Task: estimate the r²SCAN+rVV10 result for elpasolite Cs$_2$NaLuCl$_6$.
Answer: Cs-site V$_{zz}$ 0.00 ×10²¹ V/m², Na-site V$_{zz}$ 0.00 ×10²¹ V/m², Lu-site V$_{zz}$ 0.00 ×10²¹ V/m², Cl-site V$_{zz}$ 4.11 ×10²¹ V/m², EFG asymmetry (Cl) 0.00 and abs(C$_Q$) for Cl 8.12 MHz

Task: estimate the DFT-r2SCAN result for La$_2$MnVS$_6$ [#14].
Answer: La-site V$_{zz}$ 5.70 ×10²¹ V/m², EFG asymmetry (La) 0.99, abs(C$_Q$) for La 28.4 MHz, highest La NQR frequency 5.44 MHz, Mn-site V$_{zz}$ -0.87 ×10²¹ V/m² and EFG asymmetry (Mn) 0.76

Task: estimate the r²SCAN+rVV10 result for Cs$_2$CeAs$_2$O$_6$ [#12].
Answer: As-site V$_{zz}$ -22.6 ×10²¹ V/m², EFG asymmetry (As) 0.02, abs(C$_Q$) for As 170 MHz and highest As NQR frequency 84.8 MHz

Task: estimate the DFT-r2SCAN result for Zr$_5$Sn$_3$Ge [#193].
Answer: Sn-site V$_{zz}$ -10.0 ×10²¹ V/m², EFG asymmetry (Sn) 0.80, Ge-site V$_{zz}$ 10.5 ×10²¹ V/m², EFG asymmetry (Ge) 0.00, abs(C$_Q$) for Ge 49.8 MHz and highest Ge NQR frequency 8.30 MHz

Task: estimate the DFT-r2SCAN result for Ta$_3$RuRh$_2$ [#74].
Answer: Ru-site V$_{zz}$ 0.33 ×10²¹ V/m², EFG asymmetry (Ru) 0.97, abs(C$_Q$) for Ru 3.62 MHz and highest Ru NQR frequency 0.963 MHz

Task: estimate the r²SCAN+rVV10 result for C14H6Dy2K2O18 [P-1].
Answer: K-site V$_{zz}$ 1.90 ×10²¹ V/m², EFG asymmetry (K) 0.84, abs(C$_Q$) for K 2.77 MHz and highest K NQR frequency 1.54 MHz

Q: What does DFT-r2SCAN give for Ti$_4$PdPt [#123]?
A: The Pd-site V$_{zz}$ is -7.75 ×10²¹ V/m², the EFG asymmetry (Pd) is 0.00, the abs(C$_Q$) for Pd is 124 MHz and the highest Pd NQR frequency is 37.1 MHz.

Q: What does DFT-r2SCAN give for Ca3Cu2Sn4 [C2/m]?
A: The Cu-site V$_{zz}$ is 0.30 ×10²¹ V/m², the EFG asymmetry (Cu) is 0.35, the abs(C$_Q$) for Cu is 1.58 MHz and the highest Cu NQR frequency is 0.807 MHz.

Q: What does r²SCAN+rVV10 give for GeTeCl [#2]?
A: The Cl-site V$_{zz}$ is 17.4 ×10²¹ V/m², the EFG asymmetry (Cl) is 0.11, the abs(C$_Q$) for Cl is 34.3 MHz and the highest Cl NQR frequency is 17.2 MHz.

Task: estimate the DFT-r2SCAN result for LaCdSnH [P4/nmm].
Answer: Sn-site V$_{zz}$ 6.88 ×10²¹ V/m², EFG asymmetry (Sn) 0.00, H-site V$_{zz}$ -0.14 ×10²¹ V/m², EFG asymmetry (H) 0.00, abs(C$_Q$) for H 0.0095 MHz and highest H NQR frequency 0.0072 MHz

Task: estimate the r²SCAN+rVV10 result for Sn5S2Br6 [C2/m].
Answer: S-site V$_{zz}$ -1.94 ×10²¹ V/m², EFG asymmetry (S) 0.95, abs(C$_Q$) for S 3.26 MHz and highest S NQR frequency 1.86 MHz

Q: What does r²SCAN+rVV10 give for C$_{10}$H$_6$ClNO$_2$ [#14]?
A: The N-site V$_{zz}$ is 11.5 ×10²¹ V/m², the EFG asymmetry (N) is 0.82, the abs(C$_Q$) for N is 5.69 MHz, the highest N NQR frequency is 5.43 MHz, the Cl-site V$_{zz}$ is 34.7 ×10²¹ V/m² and the EFG asymmetry (Cl) is 0.12.